Formula	Space group	Functional	Crystal lattice energy calculated with CCSD(T) [kJ mol⁻¹]
NOF	P212121	CCSD(T) on pairs of molecules (with Hartree-Fock, MP2 and D4 for the rest)	33.5